Task: estimate the DFT (PBEsol) result for the Bi_{Se} defect in PbSe2 (I4/mcm, No. 140) (1 in 16).
Answer: ΔE_sub 0.9 eV

Task: estimate the HSE06 hybrid DFT result for the Mn_{Mg} defect in Sn2Mg (R32, No. 155) (1 in 8) (remark: doubtful: it includes the strain energy of another functional's geometry).
Answer: ΔE_sub 0.6 eV

Task: estimate the MACE-MPA-0 (machine-learned potential) result for the Sc_{Sr} defect in TiSr6O8 (Fm-3m, No. 225) (1 in 12).
Answer: ΔE_sub -0.9 eV

Task: estimate the r2SCAN+SOC result for Cl substituting for Se in Sc2Se (P63/mmc) (1 in 8).
Answer: ΔE_sub 0.1 eV

Q: What does rVV10 give for Pb substituting for Ga (site 2 of 2) in InGaSe2 (Pmm2) (1 in 8)?
A: The ΔE_sub is 1.2 eV.

Task: estimate the r2SCAN meta-GGA result for the Cd_{Al} defect (site 2 of 5) in ordered Ga0.375Al0.625As (Pm, No. 6) (1 in 10).
Answer: ΔE_sub 1.7 eV

Q: What does r2SCAN+D4 give for the Zn_{Si} defect (site 2 of 2) in moganite (SiO2) (C2/c, No. 15) (1 in 18)?
A: The ΔE_sub is 9.8 eV.

Task: estimate the optB88-vdW result for Mg substituting for Zn (next to 4 Sc, 3 Zn and 4 Zr) in Sc2Zr3Zn2 (R3m) (1 in 8) (remark: doubtful: it includes the strain energy of another functional's geometry).
Answer: ΔE_sub 0.8 eV

Task: estimate the rVV10 result for the P_{S} defect (site 3 of 6) in Sb3AsS6 (P2_1/m, No. 11) (1 in 24).
Answer: ΔE_sub 1.4 eV

Task: estimate the r2SCAN meta-GGA result for the Cr_{Zn} defect in wurtzite ZnS (1 in 18).
Answer: ΔE_sub 1.2 eV

Task: estimate the DFT (PBEsol) result for the Ag_{Cu} defect in AlCu2Ti3 (P4/mmm, No. 123) (1 in 8).
Answer: ΔE_sub 0.4 eV

Q: What does PET-MAD-S 1.6 (machine-learned potential) give for Y substituting for Au in L12 AuCu3 (Pm-3m) (1 in 8)?
A: The ΔE_sub is 0.4 eV.

Q: What does r2SCAN meta-GGA give for the F_{O} defect (site 6 of 7) in Nb8Na3K3P5O35 (R32, No. 155) (1 in 35)?
A: The ΔE_sub is 0.7 eV.

Task: estimate the DFT (PBEsol) result for the Bi_{S} defect (site 1 of 2) in Pb5S2SeTe2 (C2, No. 5) (1 in 6).
Answer: ΔE_sub 1.9 eV

Task: estimate the r2SCAN meta-GGA result for the W_{Nb} defect in MoNb2Ti (Fm-3m, No. 225) (1 in 32).
Answer: ΔE_sub 0.0 eV

Q: What does DFT (PBEsol) give for the N_{C} defect in AuNb2C (P6_3/mmc, No. 194) (1 in 8)?
A: The ΔE_sub is -1.2 eV.

Q: What does r2SCAN+rVV10+SOC give for the Hf_{Ti} defect in CuTiZr (P4/nmm, No. 129) (1 in 8) (remark: doubtful: it includes the strain energy of another functional's geometry)?
A: The ΔE_sub is 0.0 eV.

Task: estimate the DFT-LDA result for the Ba_{K} defect in KGeTe3 (P-1, No. 2) (1 in 6) (remark: doubtful: it includes the strain energy of another functional's geometry).
Answer: ΔE_sub -1.4 eV

Task: estimate the r2SCAN meta-GGA result for the Re_{Ge} defect in chalcopyrite ZnGeP2 (I-42d, No. 122) (1 in 8).
Answer: ΔE_sub 1.5 eV

Q: What does DFT (PBEsol) give for the Ag_{Au} defect in Cu13Au2 (P-1, No. 2) (1 in 4)?
A: The ΔE_sub is 0.4 eV.

Q: What does PBEsol+D3(BJ) give for the In_{Ga} defect (site 2 of 6) in Ga6As5Sb (Pm, No. 6) (1 in 24) (remark: doubtful: it includes the strain energy of another functional's geometry)?
A: The ΔE_sub is 0.3 eV.

Task: estimate the vdW-DF-cx result for the Cl_{Se} defect (3-fold site) in CuLaSe2 (P2_1/c, No. 14) (1 in 16) (remark: doubtful: it includes the strain energy of another functional's geometry).
Answer: ΔE_sub 0.3 eV

Q: What does r2SCAN+SOC give for the Si_{Sb} defect in V6GeSb (Pm-3, No. 200) (1 in 4)?
A: The ΔE_sub is -1.1 eV.

Q: What does GAM give for the In_{Zn} defect in Zn2HfMg (Fm-3m, No. 225) (1 in 16) (remark: doubtful: it includes the strain energy of another functional's geometry)?
A: The ΔE_sub is 0.5 eV.